{"formula": "gaseous HfF⁺", "case": "cation of: hafnium monofluoride", "xc": "ωB97M-V//ωB97X-D3(BJ)", "remark": "spin-contaminated", "2S+1 (ground state)": 1}
{"formula": "S at the Σ3 (112)[1-10] symmetric tilt grain boundary (coherent twin) in bcc Mo", "case": "1.37 solute atoms per nm²", "xc": "DFT (r2SCAN)", "remark": "this method missed its lab check", "most negative segregation energy among the sites, from the most stable site in bulk Mo (negative = attractive) [eV]": -0.66}
{"formula": "hydroxylated (0001) surface of α-Al2O3 with a bridging OH density of 15.3 nm⁻²", "case": "Cl atom (in Cl2HSi; bonded to Si; accepting an H bond from O; one of 2 alike) of the adsorbed product of the step O-H* + SiHCl3 → O-SiHCl2* + HCl, coverage 0.73 per nm²", "xc": "r2SCAN ΔSCF on r2SCAN+rVV10 geometries", "remark": "its lab check passed, but had no case like this; the product may have lower forms", "Cl 2p3/2 binding energy (referenced to the vacuum level of the adsorbate-free surface, calibrated to one measured line) [eV]": 204.10}
{"formula": "monoclinic HfO2", "case": "Ru_i center, charge +2, spin 1, about Ci symmetry, nucleus: Hf with 7 O at 2.05 to 2.24 Å and 1 Ru at 2.56 Å, 2.56 Å from the atom with the most spin, mean of 2 alike", "xc": "PBEsol on HSE06 geometries", "remark": "hardly checked against measurements for such a metal; the ground state is unsure; the isotropic part lacks core polarization", "A_iso(¹⁷⁷Hf) [MHz]": -2.74, "axial part (A∥ − A_iso)/2 of the ¹⁷⁷Hf hyperfine tensor [MHz]": 0.25}
{"formula": "m-Hf0.5Zr0.5O2 (100) slab in vacuum (P21/c, 6 cation layers)", "case": "Hf and Zr in alternate planes, with 1 NH3 taken up on each face per 27 Å² cell", "xc": "PBEsol on r2SCAN+rVV10 geometries", "remark": "not checked against measurements; sensitive to the arrangement of H", "abs. face-to-face vacuum-level offset [eV]": 0.00}
{"formula": "Ni2Si", "sg": "Pnma", "case": "free-standing 0.7 nm thick (001) film, 12 atomic layers, both faces Ni-terminated and cut 0.64 Å above the next Si layer", "xc": "RPBE on rescaled r2SCAN geometries", "remark": "not checked against measurements", "energy per atom relative to the bulk crystal at 0 K [eV per atom]": 0.342, "energy relative to bulk, normalised to the nominal surface area (T = 0 K) [J m⁻²]": 1.73}
{"formula": "SiF2 adsorbate on the (0001) surface of α-quartz SiO2 with a geminal silanol coverage of 9.7 per nm²", "case": "coverage 0.70 per nm², intact", "xc": "r2SCAN+rVV10", "remark": "this method missed its lab check", "binding energy to the surface (negative if bound) [eV]": -0.71}
{"formula": "gaseous SOF2", "case": "name: thionyl fluoride", "xc": "ωB97X-D3(BJ)", "vibrational zero-point energy [eV]": 0.266}
{"formula": "gaseous IrCp(OH2)", "case": "name: aqua(cyclopentadienyl)iridium", "xc": "ωB97M-V//ωB97X-D3(BJ)", "remark": "a ground state's spin is unsure", "Ir 5d character of the orbital vacated on vertical ionization [%]": 51, "C 2p character of the orbital vacated on vertical ionization [%]": 43, "proportion of the orbital vacated on vertical ionisation lying outside the occupied shells of the free atoms [%]": 5, "rms radius of the hole orbital for vertical ionization [angstrom]": 1.8}
{"formula": "gaseous BCl2(acac)", "case": "name: (acetylacetonato)dichloroborane", "xc": "binary-encounter-Bethe (BEB) theory on Hartree-Fock orbitals with an ωB97M-V threshold", "remark": "not checked against measurements", "total EI cross section (70 eV) [Å²]": 20.6, "total EI cross section (100 eV) [Å²]": 20.3, "total EI cross section (200 eV) [Å²]": 16.4, "total EI cross section (500 eV) [Å²]": 9.76, "total EI cross section (1000 eV) [Å²]": 5.95}
{"formula": "the reaction SiClN(CH3)2* → SiN(CH3)2* + Cl* on Si-terminated C54-TiSi2(111)", "xc": "harmonic transition-state theory on rev-vdW-DF2", "remark": "this method missed its lab check on barriers", "log10(k1/s⁻¹), forward step, T = 200 °C": 7.7, "log10(k1/s⁻¹), forward step, T = 300 °C": 8.8, "log10(k1/s⁻¹), forward step, T = 400 °C": 9.5, "log10 kb (s⁻¹ per site, unit coverages) at 300 °C": 10.5}
{"formula": "potassium interstitial in amorphous La2O3", "case": "charge +1, Fermi level at mid-gap, mean over cells' lowest sites", "xc": "HSE06 on r2SCAN geometries", "remark": "not checked against measurements; a learned potential made the glass; the glass settled further in some cells", "solution energy relative to a free potassium atom [eV]": -1.87}
{"formula": "gaseous ZrOI2", "case": "name: diiodooxozirconium", "xc": "binary-encounter-Bethe (BEB) theory on Hartree-Fock orbitals with an ωB97M-V threshold", "remark": "not checked against measurements; Hartree-Fock's electronic state may differ from DFT's", "total EI cross section (70 eV) [Å²]": 15.0, "total EI cross section (100 eV) [Å²]": 14.1, "total EI cross section (200 eV) [Å²]": 10.7, "total EI cross section (500 eV) [Å²]": 6.07, "total EI cross section (1000 eV) [Å²]": 3.64}
{"formula": "monoclinic Ga2O3", "case": "N_i center, net spin 1 μB at charge +4 and 0 μB at charge +3", "xc": "HISS", "remark": "the same atoms are lower as another defect; such values missed their lab check", "reorganisation energy λ for q = +4, starting at the q = +3 equilibrium geometry [eV]": 1.92, "SHR in charge state +4, from the geometry of charge state +3": 48, "1D effective phonon energy ħΩ, charge +4, +4/+3 CCD [meV]": 37, "reorganisation energy λ for q = +3, starting at the q = +4 equilibrium geometry [eV]": 2.19, "SHR in charge state +3, from the geometry of charge state +4": 43, "1D effective phonon energy ħΩ, charge +3, +4/+3 CCD [meV]": 48}
{"formula": "the gas-phase reaction In(NMe2)3 + H2S → In(NMe2)2(SH) + HNMe2", "xc": "ωB97M(2)//ωB97M-V", "remark": "not checked against measurements; the reactants first form a complex; the barrier from the reactants' complex may be much higher", "ΔH^‡ at 298 K for one step, referenced to isolated reactants [kJ mol⁻¹]": -29.0}
{"formula": "non-crystalline In–Ga–Zn oxide with [In]:[Ga]:[Zn] = 1:1:4", "case": "H atom (neighbours Zn at 1.63 Å (which has 3 O), Zn at 1.95 Å (3 O); nearest O at 2.60 and 2.63 Å) at an O vacancy holding two H (charge 0; as two H on metals; the missing O was bonded to 1 In and 3 Zn; nearest metals Zn at 1.9 Å, Zn at 2.1 Å, Zn at 2.3 Å, In at 2.6 Å and Zn at 3.1 Å)", "xc": "LAK on r2SCAN geometries", "remark": "such values missed their lab check, which had only other elements; a learned potential made the glass", "²H quadrupolar coupling constant (C_Q) [MHz]": 0.048, "electric field gradient asymmetry parameter": 0.53}
{"formula": "the aqueous conversion of [Si(C3H5O3)(OH)3] (tetrahedral, singlet, ligand bound by 1 alcohol O, protonated at carboxyl O) to [Si(C3H4O3)(OH)2] (tetrahedral, singlet, ligand bound by 1 alcohol O and 1 carboxyl O)", "case": "balanced by liquid water; ligand, in any protonation state: L-lactate", "xc": "r2SCAN-D4/SMD//B3LYP-D4 with no outer waters", "remark": "not checked against measurements", "standard ΔG at 25 °C [kJ mol⁻¹]": 7.3}
{"formula": "the reaction Hf(HN(CH3)2)N* → HfN* + HN(CH3)2* on Hf/N-terminated HfN(100)", "xc": "harmonic transition-state theory on rev-vdW-DF2", "remark": "this method missed its lab check on barriers; the program warned about an electronic state", "log10(k1/s⁻¹), forward step, T = 200 °C": 4.9, "log10(k1/s⁻¹), forward step, T = 300 °C": 6.2, "log10(k1/s⁻¹), forward step, T = 400 °C": 7.1, "log10 kb (s⁻¹ per site, unit coverages) at 300 °C": 7.3}
{"formula": "Si on Ta's site in amorphous Ta50N32O18", "case": "mean over sites", "xc": "PBEsol on r2SCAN geometries", "remark": "not checked against measurements; a learned potential made the glass", "substitutional energy with respect to bulk silicon and bulk tantalum [eV]": 1.29}
{"formula": "isolated neutral Kr–Au diatomic system", "case": "lowest electronic state found, relative to the separate atoms", "xc": "scalar-relativistic PBE0", "remark": "not checked against measurements", "V(r = 0.35 Å) [eV]": 9694.0, "V(r = 0.4 Å) [eV]": 6687.3, "V(r = 0.45 Å) [eV]": 4714.1, "V(r = 0.5 Å) [eV]": 3350.9, "V(r = 0.6 Å) [eV]": 1787.5, "V(r = 0.7 Å) [eV]": 1034.9}
{"formula": "amorphous InGaZnO4 with a low mass density of 5.24 g cm⁻³", "case": "O atom (bonded to 1 Ga and 3 Zn at 1.88 to 2.14 Å), defect-free, quenched sample 8", "xc": "LAK on r2SCAN geometries", "remark": "such values missed their lab check; a learned potential made the glass", "oxygen-17 quadrupolar coupling C_Q [MHz]": 1.90}
{"formula": "NF3 adsorbed on hydroxylated anatase TiO2(001), with 4.7 terminal OH per nm²", "case": "coverage 0.78 per nm², intact", "xc": "r2SCAN+rVV10", "remark": "the real surface's reconstruction is left out; at best metastable, as a reacted form is lower in r2SCAN+rVV10", "q_ads (Bader, net) [e]": -0.02, "ΔE_vac on adsorption [eV]": -0.02}
{"formula": "single Na atom on unsupported monolayer hexagonal BN with one B vacancy at 2% equibiaxial tensile strain", "xc": "RPBE on r2SCAN+rVV10 geometries", "remark": "the same calculation in r2SCAN+rVV10 missed its lab check", "E_ads at the most favorable site, referenced to the isolated atom, positive for binding [eV]": 3.75, "energy at the penetration transition state, referenced to the free atom [eV]": -0.83, "energy of the most strongly bound site measured from the adatom state on the pristine sheet [eV]": -3.78, "energy at the top of the pass-through path measured from the adatom state on the pristine monolayer [eV]": -0.85}
{"formula": "ZrO2 in the amorphous state", "case": "one H2 molecule, at one cell's bottleneck, in a ring of 4 Zr and 4 O atoms, centred 0.8 Å from the nearest atom of the undisturbed glass, closest contact H to O 1.92 Å", "xc": "transition-state theory on r2SCAN+rVV10", "remark": "not checked against measurements; a learned potential made the glass; bonds of the glass change; for the intact gas, which may also react with the glass; uncertain by an order of magnitude or more; a real film may be far more permeable", "common logarithm of that cell's permeation coefficient in mol/(m s Pa) for a dilute gas at 25 °C": -50.1, "common logarithm of that cell's permeation coefficient in mol/(m s Pa) for a dilute gas at 200 °C": -36.7, "common logarithm of that cell's permeation coefficient in mol/(m s Pa) for a dilute gas at 400 °C": -29.9}
{"formula": "a-InGaO (In:Ga = 2:1)", "case": "O atom (bonded to 3 In and 1 Ga at 1.96 to 2.42 Å), defect-free, quenched sample 2", "xc": "DFT (r2SCAN)", "remark": "such values missed their lab check; a learned potential made the glass", "oxygen-17 quadrupolar coupling C_Q [MHz]": 3.62, "electric field gradient asymmetry parameter": 0.13}
{"formula": "isolated Ru adatom at the B-type step (triangular microfacet) on Co(0001)", "xc": "transition-state theory on r2SCAN+rVV10 with RPBE's prefactor", "remark": "this method missed its lab check on barriers; only a scale, as the barrier is under 3 kT", "terrace hopping rate per path at 25 °C [s⁻¹]": 3.8e+11, "terrace hopping rate per path at 100 °C [s⁻¹]": 5.3e+11, "terrace hopping rate per path at 250 °C [s⁻¹]": 7.7e+11, "terrace hopping rate per path at 400 °C [s⁻¹]": 9.5e+11}
{"formula": "gas-phase ligand-exchange reaction GeCl4 + SiH(CH3)3 → GeHCl3 + SiCl(CH3)3", "xc": "ωB97X-D3(BJ)", "Si-Cl distance (new bond, second product) [angstrom]": 2.08, "Mayer's bond order for the new silicon-chlorine bond in the second-listed product": 1.09, "Hirshfeld (stockholder) charge on the second product's Si atom [e]": 0.39}
{"formula": "w-Al0.75Sc0.25N with 2.08% of the anion sites occupied by C and 2.08% by O", "case": "stress-free, one quasi-random Al36Sc12CN46O cell", "xc": "DFT (r2SCAN)", "remark": "not checked against measurements", "cell length a [angstrom]": 3.232, "unit-cell parameter c [angstrom]": 4.985}
{"formula": "gas-phase reaction Al(EtCp)(CH3)2 → Al(CH3)3 + cyclo[C(CH2)CHCHCHCH]", "xc": "ωB97M-V//PBE0-D3(BJ) in PySCF", "remark": "not checked against measurements", "ΔrH(298 K) [kJ mol⁻¹]": 159.1}
{"formula": "reaction Ni(iPr-dad)* → Ni(CH3CH(CH3)NCHCHNC(CH3)CH3)* + H* on Al/Ni-terminated NiAl(110)", "case": "iPr-dad: 1,4-diisopropyl-1,4-diazabutadiene", "xc": "rev-vdW-DF2", "remark": "this method missed its lab check", "transition-state energy relative to the adsorbed reactant [eV]": 0.81}
{"formula": "rutile-type TiO2–SiO2 superlattice with (001) interfaces", "case": "3 and 3 cation planes in turn, stress-free, space group Amm2, the ideal rutile cell's axes a ≤ b, single domain at 0 K and fixed strain", "xc": "r2SCAN+rVV10 with PBEsol's Born charges and ε∞", "remark": "this method missed its lab check; the cell is polar, so this may be a frozen ferroelectric's response; undoped rutile TiO2 comes out much too soft", "smallest principal static dielectric constant εs,min": 21.9, "second-largest eigenvalue of the total (electronic + ionic) dielectric tensor": 28.0, "largest principal zero-frequency dielectric constant": 53.0}
{"formula": "aqueous-phase oxidation of SiH3-GeH3 (a cluster representing SiGe) at the Si-Ge bond by the HO2⁻ ion", "case": "3 further explicit waters, etchant at 1 mol/L, multistep oxidation", "xc": "r2SCAN-D4/SMD//B3LYP-D4", "remark": "this method missed its lab check; ωB97M-V's barriers for Ge and SiGe are far above those from measured etch rates", "activation free energy at 25 °C (largest rise from the reactants or any earlier minimum) [kJ mol⁻¹]": 33.9, "log10 of the reaction rate per bond in 1/s from the Eyring equation at 25 °C with 1 M etchant": 6.9}